Computed values

Au2MoO4 (space group Fd-3m, no. 227) by r2SCAN meta-GGA => CBM effective mass 1.17 m₀
Ba2GaO3Br (space group P4/nmm, no. 129), keeping the Ba2InO3Br lattice by HSE06 hybrid DFT => CBM effective mass 0.34 m₀
BClBrI (space group P21/m, no. 11) by MGGAC => CBM effective mass 2.76 m₀
VNbO5 (space group P4/nmm, no. 129), ε_[100] = +1.5%, uniaxial by optB88-vdW (remark: doubtful) => CBM effective mass 1.47 m₀
CSe2 (space group P42/mnm, no. 136), at a pressure of 2 GPa by rVV10 => CBM effective mass 0.63 m₀
Ca6SO2I6 (space group P-31m, no. 162) by r²SCAN+D3(BJ) => CBM effective mass 0.76 m₀
ordered InSe0.5S0.5 (space group P21/m, no. 11) by r²SCAN+D3(BJ) => CBM effective mass 0.15 m₀
MgSnO2 (space group Pmmn, no. 59) by revTPSS => CBM effective mass 0.49 m₀
C3H6Cl6Si3 (space group P-1, no. 2), at a pressure of 2 GPa by rev-vdW-DF2 (remark: doubtful) => CBM effective mass 2.10 m₀
Zn2TeSe (space group P-4m2) by DFT (PBEsol) => CBM effective mass 0.08 m₀
NaCl (space group R3m, no. 160) by DFT (PBEsol) => CBM effective mass 0.48 m₀
ordered Hg0.4Cd0.6S0.6Se0.4 (space group R3m, no. 160) by r2SCAN meta-GGA => CBM effective mass 0.05 m₀
HgInTeI (space group P3m1, no. 156), +1.6% equibiaxial strain in (0001) by rVV10 => CBM effective mass 0.23 m₀
Ag2HgGeSSe3 (space group Cm) by LMBJ => CBM effective mass 0.14 m₀
BeO (space group P42/mnm, no. 136) by SCAN => CBM effective mass 0.58 m₀
C18H18Cl2N2O2 (space group P-1), -3% biaxial strain in the (010) plane, other dimensions held by HSE06+D3(BJ) => CBM effective mass 2.50 m₀
CO2-I, at a pressure of 2 GPa by HSEsol => CBM effective mass 0.71 m₀
Al3B4N7 (space group R3m, no. 160), ε_[11-20] = -1%, uniaxial by DFT (PBEsol) => CBM effective mass 0.42 m₀
RbCaH3 (space group Pm-3m) by DFT-LDA => CBM effective mass 0.48 m₀
YGeNO2 (space group I212121, no. 24) by r2SCAN meta-GGA => CBM effective mass 0.40 m₀
RbK2Cu3P2 (space group R-3m), +2.25% uniaxial strain along [11-20], other dimensions held by r²SCAN+rVV10 (remark: doubtful) => CBM effective mass 0.40 m₀
B2S2O9 (space group C2, no. 5) by MS1 => CBM effective mass 0.62 m₀
C2Cl16Si6 (space group P-1, no. 2), at a pressure of 1.5 GPa by r²SCAN+D3(BJ) => CBM effective mass 1.12 m₀
SrCaO2 (space group R-3m) by r2SCAN meta-GGA => CBM effective mass 0.54 m₀
CdAl4Sb4Se (space group R3m, no. 160), ε_[11-20] = -2.4%, uniaxial by DFT (PBEsol) => CBM effective mass 0.10 m₀
C3H9ClSn (space group P21/m, no. 11) by HSE06+D3 => CBM effective mass 0.56 m₀
Cs2InH5 (space group P4/mmm, no. 123) by mTASK (remark: doubtful: the differences between the cells may be largely numerical noise or rounding) => CBM effective mass 0.58 m₀
SrMg2P2O8 (space group P-3) by AM05 => CBM effective mass 0.48 m₀
Li2HgSiSTe3 (space group Cm, no. 8) by TASK (remark: doubtful) => CBM effective mass 0.24 m₀
KBiSSe (space group R3m, no. 160), R3m ordering, 50% unlike pairs by r2SCAN meta-GGA => CBM effective mass 0.23 m₀
RbCdCO3H (space group P-6m2, no. 187) by r2SCAN meta-GGA => CBM effective mass 0.36 m₀
Ba2SnZr3O9 (space group P4/mmm, no. 123) by DFT (PBEsol) => CBM effective mass 0.97 m₀